Simulation summary

At the HSE06 ΔSCF on r2SCAN geometries level, an O atom (of a hydroxyl; neighbours Ga at 1.87 Å (which has 5 O), In at 2.19 Å (6 O); H at 1.040 Å; 1.04 Å from the defect) at interstitial H (charge +1; as a hydroxyl; nearest metals Ga at 2.3 Å, Ga at 2.5 Å, In at 2.5 Å, Ga at 2.6 Å and Ga at 3.0 Å) in amorphous InGaO_x (In/Ga = 1/5) (remark: a learned potential made the glass; without the cell's charged background, about 0.2 eV higher per unit of positive charge) shows an oxygen 1s core-level binding energy minus its mean value in the film without defects of 0.16 eV.
According to HISS + one-dimensional multiphonon theory with HSE06 coupling, a substitutional Cl atom in cubic diamond (carbon) (net spin moment: 2 μB for charge +1, 3 μB for charge 0) (remark: the spin is unsure; from an extrapolated curve; other routes probably dominate; such values missed their lab check badly, and real capture can be far faster) has a direct non-radiative multiphonon capture cross-section for electrons at room temperature, defect initially in charge state +1 of 1.2e-22 cm².
At the ωB97M-V/C-PCM//B3LYP-D4 level, the aqueous reaction H2O2 + [Si(OH)3(OB(OH)3)]⁻ → Si(OH)3(OOH) + [B(OH)4]⁻ (non-ionized species at 1 mol·L⁻¹ in pure water, solvent not modeled explicitly) (remark: checked against only a few measurements; continuum solvation is poor at so high a charge) shows a G(products) − G(reactants) at 25 °C of 42.5 kJ/mol.
At the DD-PBE0 on HSE06 geometries level, Hf on Ga's site next to Li on Ga's site in beta-Ga2O3 in C2/m (charge 0, spin 1/2, on the Ga site with 6 O at a mean 2.00 Å and the Ga site with 6 O at a mean 2.00 Å, about C1 symmetry, nucleus: O with 3 Ga at 1.84 to 1.96 Å, 2.99 Å from the atom with the most spin) shows an isotropic ¹⁷O hyperfine constant A_iso of -5.82 MHz, an anisotropic part b of the ¹⁷O hyperfine interaction (A∥ = a_iso + 2b) of -4.54 MHz, an e²qQ/h for ¹⁷O of 4.71 MHz and a site spin magnetisation (Voronoi-cell integration) of 0.023 electrons.